compound & case & theory & remark & 0 K thermochemical limit for the reaction [eV] \\
\hline
the gas-phase dissociative electron attachment e⁻ + InMe2(NHtBu) → InMe(NHtBu)⁻ + CH3 & - & B2GP-PLYP-D3(BJ)//ωB97X-D3(BJ) & not checked against measurements & 1.09 \\
gas-phase dissociative ionization e⁻ + TiCl2(OtBu) → TiCl(OtBu)⁺ + Cl + 2 e⁻ & - & PBE0-D3(BJ)//ωB97X-D3(BJ) & not checked against measurements & 11.63 \\
dissociative ionization of gas-phase InHFCl by electron impact to give InHCl⁺ + F + 2e⁻ & - & B2GP-PLYP-D3(BJ)//ωB97X-D3(BJ) & not checked against measurements & 12.12 \\
polar dissociation of an isolated ZrF(OH)$_{2}$ molecule to ZrF(OH)⁺ and OH⁻ by electron impact & - & CCSD(T)//ωB97X-D3(BJ) & not checked against measurements & 10.71 \\
the gas-phase dissociative electron attachment e⁻ + MgBr(OH) → MgBr⁻ + OH & - & r²SCAN-D4//ωB97X-D3(BJ) & not checked against measurements & 2.97 \\
reaction HC$_{3}$N(g) + e⁻ → NCC⁻(g) + CH⁺(g) + e⁻ & parent molecule: cyanoacetylene & B2GP-PLYP-D3(BJ)//ωB97X-D3(BJ) & not checked against measurements & 17.37 \\
gas-phase electron-impact dissociative ionization AlHI$_{2}$ + e⁻ → H⁺ + AlI$_{2}$ + 2e⁻ & - & B2GP-PLYP-D3(BJ)//ωB97X-D3(BJ) & not checked against measurements & 16.85 \\
gas-phase dissociative ionization e⁻ + thd → (CH3)3CCCHC(O)C(CH3)3⁺ + O + 2 e⁻ & parent molecule: the neutral radical of the 2,2,6,6-tetramethyl-3,5-heptanedionato ligand & ωB97M-V//ωB97X-D3(BJ) & not checked against measurements & 12.26 \\